Calculated properties

Formula, Space group, Case, Theory, Work function [eV]
orthorhombic LiNdBi, Pnma, (010) slab, r²SCAN+rVV10, 3.3